amorphous InGaZnO4 (a-InGaZnO4), Zn atom (bonded to 4 O and 1 H; to 5 O without the defect; 1.84 Å from the defect) at an O vacancy holding one H (charge +1; as H on metal; the missing O was bonded to 1 In, 1 Ga and 1 Zn; nearest metals Zn at 2.0 Å, Ga at 2.0 Å, In at 2.5 Å, Ga at 2.7 Å and Ga at 3.1 Å)
functional: DFT-r2SCAN
remark: not checked against measurements; a learned potential made the glass; without the cell's charged background, about 0.2 eV higher per unit of positive charge; with the core hole its sign may differ
Zn 1s binding energy shift without final-state effects, relative to the Zn average in the defect-free film: 0.59 eV
Zn 1s binding energy shift in the initial-state approximation, relative to the same atom without the defect: 0.47 eV